Calculated properties

Task: estimate the r²SCAN+rVV10 result for PtS₃SeSn in Cm (+3% uniaxial strain along [001]).
Answer: calculated Eg^dir 1.174 eV